DFT results

PET-MAD-S 1.6 (machine-learned potential) run on Na3HF2 (C2/m, no. 12) (remark: without LO-TO splitting) finished: ω_max(Γ) = 845 cm⁻¹
GGA-PBEsol run on ordered Cd0.4Hg0.6Se0.4Te0.6 (Imm2, no. 44) (remark: without LO-TO splitting) finished: ω_max(Γ) = 170 cm⁻¹
PET-OMat-S (machine-learned potential) run on ordered In0.8Al0.2P0.4As0.6 (R3m, no. 160) (remark: without LO-TO splitting) finished: ω_max(Γ) = 354 cm⁻¹
PET-OMat-S (machine-learned potential) run on Ti2CoNiSi2 (Pmn2_1, no. 31) (remark: without LO-TO splitting) finished: ω_max(Γ) = 425 cm⁻¹
GGA-PBEsol run on ordered ZnS0.2Se0.6Te0.2 (Imm2, no. 44) (remark: without LO-TO splitting) finished: ω_max(Γ) = 291 cm⁻¹
MACE-MPA-0 (machine-learned potential) run on AlVC2 (P6_3mc, no. 186) (remark: without LO-TO splitting) finished: ω_max(Γ) = 654 cm⁻¹
PET-MAD-S 1.6 (machine-learned potential) run on Ag4TiS4 (I-42m) (remark: without LO-TO splitting) finished: ω_max(Γ) = 407 cm⁻¹
GGA-PBEsol run on TaW3Mo (Fmm2, no. 42) (remark: without LO-TO splitting) finished: ω_max(Γ) = 237 cm⁻¹
GGA-PBE run on SnSi2Ge3 (I-4m2, no. 119) (remark: without LO-TO splitting) finished: ω_max(Γ) = 377 cm⁻¹
GGA-PBE run on W2MoSi6 (Fmmm, no. 69) (remark: without LO-TO splitting) finished: ω_max(Γ) = 432 cm⁻¹
MACE-MPA-0 (machine-learned potential) run on Fe2PtNi3 (P4/mmm) (remark: without LO-TO splitting) finished: ω_max(Γ) = 243 cm⁻¹
GGA-PBEsol run on In2GaAl2As5 (R3m) (remark: without LO-TO splitting) finished: ω_max(Γ) = 366 cm⁻¹
MACE-MPA-0 (machine-learned potential) run on IrNiGe2 (Pmn2_1, no. 31) (remark: without LO-TO splitting) finished: ω_max(Γ) = 261 cm⁻¹
PET-OMat-S (machine-learned potential) run on YSc4N5 (C2/m, no. 12) (remark: without LO-TO splitting) finished: ω_max(Γ) = 601 cm⁻¹
MACE-MPA-0 (machine-learned potential) run on Bi2Sb2Se3Te3 (C2/m) (remark: without LO-TO splitting) finished: ω_max(Γ) = 177 cm⁻¹
GGA-PBE run on CsTlClI (P4mm, no. 99) (remark: without LO-TO splitting) finished: ω_max(Γ) = 115 cm⁻¹